amorphous Ga2O3, Ga atom (bonded to 5 O; 2.94 Å from the defect) at an O vacancy with one H 2.9 Å away (charge -1; as H on metal; the missing O was bonded to 3 Ga; the metals nearest to the vacant site are Ga at 1.3 Å, Ga at 1.6 Å, Ga at 2.6 Å, Ga at 3.5 Å and Ga at 3.5 Å) | r2SCAN (remark: such values missed their lab check; a learned potential made the glass; metals trap two of the electrons) | ⁷¹Ga quadrupolar coupling constant C_Q: -12.6 MHz | η (EFG): 0.78
amorphous oxide of In and Ga in the atomic ratio 1:5, Ga atom (bonded to 5 O; to 4 O without the defect; 2.62 Å from the defect) at interstitial H (charge -1; as a hydroxyl; nearest metals Ga at 2.6 Å, Ga at 2.6 Å, Ga at 2.7 Å, Ga at 2.8 Å and Ga at 3.0 Å) | HSE06 on r2SCAN geometries (remark: such values missed their lab check; a learned potential made the glass; metals trap two of the electrons, and in HSE06 such forms are almost never as stable as charge +1; includes a lasting rearrangement of the glass) | ⁷¹Ga quadrupolar coupling constant C_Q: 16.0 MHz
amorphous oxide of Ga and Zn in the atomic ratio 5:1, Ga atom (neighbours O at 1.83, 1.87, 1.97, 1.99 and 2.03 Å; nearest metal Ga at 2.92 Å; 2.38 Å from the defect) at interstitial H (charge +1; as a hydroxyl; nearest metals Ga at 2.3 Å, Ga at 2.4 Å, Ga at 2.5 Å, Ga at 2.6 Å and Ga at 3.4 Å) | LAK on r2SCAN geometries (remark: such values missed their lab check; a learned potential made the glass; includes a lasting rearrangement of the glass) | ⁷¹Ga quadrupolar coupling constant C_Q: -19.6 MHz | η (EFG): 0.73
amorphous oxide of Ga and Zn in the atomic ratio 2:1, Ga atom (bonded to 4 O; 3.54 Å from the defect) at an O vacancy with one H 2.0 Å away (charge -1; as H on metal; the missing O was bonded to 2 Ga and 2 Zn; the metals nearest to the vacant site are Ga at 1.5 Å, Zn at 1.6 Å, Ga at 2.0 Å, Zn at 2.7 Å and Zn at 2.8 Å) | LAK on r2SCAN geometries (remark: such values missed their lab check; a learned potential made the glass; metals trap two of the electrons; the sign means little, as η is near 1) | ⁷¹Ga quadrupolar coupling constant C_Q: -11.9 MHz